Computed values

[PBE] AsTe2Ti2 (R-3m): mass per unit volume = 5.86 g/cm^3, signed distance to the hull of all other phases (positive above) = -9 meV per atom, atomization energy per atom = 4.47 eV/atom, total DOS at the Fermi energy = 0.51 per eV per atom
[r2SCAN] Ag2Au8Gd5In5 (I4/mmm): mass per unit volume = 12.22 g/cm^3, signed distance to the hull of all other phases (positive above) = 21 meV per atom, atomization energy per atom = 3.93 eV/atom, total DOS at the Fermi energy = 0.38 per eV per atom
[r²SCAN+rVV10] KSbSr (Pnma): mass per unit volume = 3.51 g/cm^3, signed distance to the hull of all other phases (positive above) = -41 meV per atom, atomization energy per atom = 2.87 eV/atom
[r²SCAN+rVV10] As4Mg (P2_1/c): mass per unit volume = 4.66 g/cm^3, signed distance to the hull of all other phases (positive above) = -39 meV per atom, atomization energy per atom = 3.11 eV/atom; vs observed: As4Mg (P41212): density = 4.62 g/cm³